formula & symmetry & system & method & mean outward shift of the defect site's first shell of neighbours [Å] & largest shift of a host atom [Å] \\
\hline
CuSb$_2$AlTe$_5$ & P3m1 & V$_{Sb}^{×}$ (site 1 of 2), 36-atom cell & PBE+D3(BJ) & -0.092 & 0.198 \\
Al$_4$CuTi & Cmmm & V$_{Al}^{×}$ (site 3 of 5), 24-atom cell & r2SCAN & -0.017 & 0.207 \\